First-principles data

## Ba2BiTaO6 (space group R-3)
SevenNet-0+D3(BJ) (machine-learned potential) results
V/N: 16.0 Å³/atom

## GeSc2Te4 (space group R-3m, no. 166)
rev-vdW-DF2 results
V/N: 30.0 Å³/atom